DFT results

chalcopyrite ZnSnP<sub>2</sub> in I-42d, element: Sn | r2SCAN+rVV10 | site-to-site spread in ¹¹⁹Sn isomer shift (δ<sub>max</sub> − δ<sub>min</sub>): 0.00 mm/s | peak separation of the ¹¹⁹Sn quadrupole doublet: 0.02 mm/s